Computed values

With r²SCAN+rVV10, we obtain for monoclinic palladium iridium telluride Pd2IrTe4 in P2/m a formation energy of -0.30 eV/atom. With r²SCAN+D4, we obtain for 1T-ZrS2 in P-3m1 a formation energy of -1.80 eV/atom. Measurements on ZrS2 (P-3m1) find a formation enthalpy of -135.3 kcal/mol (298 K). Calculations on rhombohedral magnesium aluminum carbide Mg2AlC in R-3m (spin polarization neglected) with r²SCAN+rVV10 yield a formation energy of -0.08 eV/atom. With r2SCAN, we obtain for TcRu2 in P63/mmc a formation energy of -0.06 eV/atom. Calculations on ScSBr in P42/mmc with r2SCAN yield a formation energy of -2.09 eV/atom. With r²SCAN+rVV10, we obtain for rhombohedral sodium calcium phosphide Na4CaP2 in R-3m a formation energy of -0.63 eV/atom. Calculations on LuZnSi in P-6m2 with r2SCAN yield a formation energy of -0.62 eV/atom. Calculations on MgCrMoO4 in P-4m2 with r²SCAN+U yield a formation energy of -2.42 eV/atom. Calculations on orthorhombic niobium tungsten boride NbWB2 in Amm2 with r2SCAN yield a formation energy of -0.63 eV/atom. Calculations on trigonal tungsten beryllium boride WBe2B2 in P-3m1 with r2SCAN yield a formation energy of -0.13 eV/atom. Calculations on tetragonal actinium vanadium oxide AcVO4 in I4_1/amd with r2SCAN yield a formation energy of -3.29 eV/atom. Calculations on α-anhydrous borax in P-1 with r²SCAN+rVV10 yield a formation energy of -2.55 eV/atom. In the lab, it shows a formation enthalpy of -786.6 kcal/mol, or -2.624 eV/atom (298 K, crystalline). Calculations on orthorhombic IrPS in Pca2_1 with HSE06 yield a formation energy of -0.96 eV/atom. Calculations on triclinic Li3BiBrCl5 in P1 with PBEsol yield a formation energy of -1.48 eV/atom. With r²SCAN+rVV10, we obtain for triclinic HgZnAsO4 in P-1 a formation energy of -1.29 eV/atom. Calculations on PrRhCd2 in Fm-3m with r²SCAN+rVV10 yield a formation energy of -0.20 eV/atom. Calculations on tetragonal BeB2Se4 in I-42m with r2SCAN yield a formation energy of -0.31 eV/atom. With PBEsol, we obtain for tetragonal barium peroxide in I4/mmm a formation energy of -1.99 eV/atom. In experiments on BaO2 (I4/mmm), the formation enthalpy is -630 kJ/mol (tetragonal, 298 K). With rev-vdW-DF2, we obtain for tetragonal GeBrF3 in I4mm a formation energy of -1.86 eV/atom. With r²SCAN+rVV10, we obtain for monoclinic lanthanum metaborate in C2/c a formation energy of -3.02 eV/atom. Calculations on Rb4Zr3Se14 in C2/c with r²SCAN+rVV10 yield a formation energy of -1.18 eV/atom. Calculations on triclinic thallium tricyanomethanide in P-1 with r2SCAN yield a formation energy of 0.39 eV/atom. With r2SCAN, we obtain for triclinic Hg6(PF6)Te4F3 in P1 a formation energy of -1.46 eV/atom. Calculations on NbSn2 in Fddd with r²SCAN+rVV10 yield a formation energy of -0.16 eV/atom. Calculations on LaSbTe in P4/nmm with r²SCAN+D4 yield a formation energy of -1.49 eV/atom. Calculations on monoclinic thorium molybdenum carbide Th2MoC2 in P2_1/m with r2SCAN yield a formation energy of -0.29 eV/atom. Calculations on rhombohedral La2GeBr2 in R-3m with r²SCAN+D4 yield a formation energy of -1.75 eV/atom. Calculations on Li2CuP in P63/mmc with r²SCAN+rVV10 yield a formation energy of -0.62 eV/atom. Calculations on orthorhombic Ta2O4ICl in Amm2 with r2SCAN yield a formation energy of -2.49 eV/atom. With r2SCAN, we obtain for c-zirconium dioxide a formation energy of -3.69 eV/atom. Experimentally, ZrO2 (phase not stated) has a formation enthalpy of -1090 kJ/mol (298 K). Calculations on KBaInSb2 in Ima2 with HSE06 yield a formation energy of -0.74 eV/atom. With r²SCAN+rVV10, we obtain for rhombohedral arsenic selenide in R-3m a formation energy of -0.10 eV/atom. In experiments on As2Se3 (phase not stated), the formation enthalpy is -103 kJ/mol (single crystal, 298.15 K, uncertainty 21 kJ/mol, direct synthesis calorimetry).